Calculations on weberite-type La3NbO7 [Pnma] with r2SCAN+D3(BJ)-ATM yield a formation energy of -3.61 eV per atom.

Calculations on ordered Ti0.25Hf0.75S1.5Se0.5 [R-3m] with WC yield a theoretical band gap of 0.00 eV.

With r2SCAN+D3(BJ), we obtain for C5H8NO3PSe [P2_1/c] (remark: doubtful) an electron effective mass of 8.08 electron masses.

Calculations on Ba2Au2Zn [C2/m] (+0.8% biaxial strain in the (001) plane) with GGA-PBEsol yield a volume of 28.9 Å³ per atom.